Computed values

At the HISS level, a Ca substitutional on Ga in beta-Ga2O3 (Ga site type: 6 × O at mean 2.00 Å, spin polarization 1 μB at q = 0 and 0 μB at q = -1) (remark: the host also self-traps holes; from an extrapolated curve; such barriers missed their lab check, and real ones can be far lower) shows a classical barrier for hole capture at charge state -1 (configuration-coordinate diagram) of 0.00 eV.

According to r2SCAN, an Al substitutional on Hf adjacent to an O vacancy defect in monoclinic HfO2 (P2_1/c, #14) (O site type: 4 × Hf at mean 2.20 Å, spin polarization 0 μB at q = -1 and 1 μB at q = -2) (remark: the pair isn't bound at some charges; one charge would lose its carrier to a band; such barriers missed their lab check, and real ones can be far lower) has a classical electron capture barrier at charge -1 from the configuration coordinate diagram of 0.25 eV.